- GeHgS2 (P-3m1): PBEsol compression modulus 31 GPa
- Ca₂AgAu₅Ga₄ (Immm): PET-MAD-S 1.6 (machine-learned potential) compression modulus 84 GPa
- YFe₂SiP (I4mm): PBEsol compression modulus 168 GPa
- InBi3Sb4O12 (P1): SevenNet-l3i5 (machine-learned potential) (remark: doubtful: it relaxed to a cell whose proportions differ from the given one's by over 8%) compression modulus 16 GPa
- Al₄PN₂Sb (P-4m2): MACE-MPA-0 (machine-learned potential) compression modulus 116 GPa
- HfRuIrGa (F-43m): r²SCAN compression modulus 234 GPa
- Cd₃SbBrCl₂ (Pm): PBEsol compression modulus 14 GPa
- Rb2ZnCl4 (I4/mmm): PBEsol compression modulus 22 GPa